WC predicts that LiZn$_{4}$PBi$_{2}$ [P4/mmm, tetragonal] (remark: doubtful) has a density of states within about 0.2 eV of the Fermi energy of 0.183 states/eV per atom.
AM05 predicts that CrSb [P6$_{3}$/mmc, hexagonal] (started as wurtzite) (remark: doubtful: it includes the strain energy of another functional's geometry) has a relative energy E$_{rel}$ (reference: P63/mmc structure) of 393.4 meV/atom.
PET-OMat-S+D3(BJ) (machine-learned potential) gives double perovskite Ba$_{2}$ScNbO$_{6}$ (-0.8% biaxial strain in the (001) plane) a strain energy of 1.810 meV/atom and an average in-plane stress (σ$_{xx}$ + σ$_{yy}$)/2 (tensile > 0) of -2.595 GPa.
PW91 predicts that AgRu$_{3}$Si$_{2}$ [P6/mmm, hexagonal] (remark: doubtful) has a density of states within about 0.2 eV of the Fermi energy of 1.029 states/eV per atom.